Formula, Theory, Remark, Result
39.9In2O3–39.2SiO2–21ZrO2 glass (mol%), r2SCAN with HSE06's shift, a learned potential made the glass, calculated Tauc band gap 3.56 eV; refractive index at 633 nm 1.920
42TiO2-58TeO2 glass (mol%), r2SCAN with HSE06's shift, a learned potential made the glass, calculated Tauc band gap 3.57 eV; refractive index at 633 nm 2.255
59.2SiO2–14.2B2O3–22.5MgO–4.1Al2O3 glass (mol%), r2SCAN with HSE06's shift, a learned potential made the glass, calculated Tauc band gap 6.75 eV; refractive index at 633 nm 1.526
Ge28Si24Se38S10 glass, r2SCAN with HSE06's shift, "a learned potential made the glass; this method failed a lab check: Tauc gap, between like materials", calculated Tauc band gap 1.20 eV
amorphous Si71Mg24Ba5 oxynitride with 66% N, r2SCAN with HSE06's shift, a learned potential made the glass, calculated Tauc band gap 4.69 eV; refractive index at 633 nm 1.875
75SnO2-25SiO2 glass (mol%), r2SCAN with HSE06's shift, a learned potential made the glass, calculated Tauc band gap 2.68 eV; refractive index at 633 nm 1.924
amorphous Sb40Ge8Se52, r2SCAN with HSE06's shift, "a learned potential made the glass; this method failed a lab check: Tauc gap, between like materials", calculated Tauc band gap 0.936 eV
82.4ZrO2–12.9La2O3–4.7Bi2O3 glass (mol%), r2SCAN with HSE06's shift, a learned potential made the glass, calculated Tauc band gap 4.53 eV; refractive index at 633 nm 2.189